r²SCAN+rVV10 run on Pca2_1 HfO2 (001) slab in vacuum (6 cation layers), polar axis c, 1×2 cell, with 2 × (OH⁻ added on the positive face and H⁺ added on the negative face), doped with 1 La for Hf and 1 interstitial H per 52 Å² cell, dopants in the outermost cation layer at the polarization's negative face (remark: not checked against measurements; sensitive to the arrangement of H) finished: vacuum-level offset of the doped film minus that of the undoped film (positively polarized surface relative to negatively polarized surface) = 0.48 eV
r²SCAN+rVV10 run on a free-standing (001) film of 6 cation layers cut from polar orthorhombic (Pca21) Hf0.5Zr0.5O2, polar axis c, Hf and Zr in alternate planes, 1×2 cell, with 2 × (OH⁻ added on the positive face and H⁺ added on the negative face), doped with 2 La for Hf and 1 O vacancy per 53 Å² cell, dopants in the middle layers (remark: not checked against measurements; the doped film is only metastable; sensitive to the arrangement of H; its sign can depend on which middle layer the dopants took) finished: vacuum-level offset of the doped film minus that of the undoped film (positively polarized surface relative to negatively polarized surface) = -0.09 eV